Simulation summary

The (11-20) surface plane of zinc hafnium nitride (ZnHfN2) (space group R-3m, rhombohedral) (9.9 Å film) was studied in HSE06, where its average nearest-neighbour interatomic distance equals 1.876 angstrom, its film thickness (nucleus to nucleus) equals 8.560 angstrom and its minimum distance between any two atoms equals 1.806 angstrom. The (11-20) surface plane of strontium ruthenium germanide (SrRuGe3) (space group P63/mmc, hexagonal) (6.1 Å film) was studied in HSE06, where its E_vac − EF equals 4.40 eV.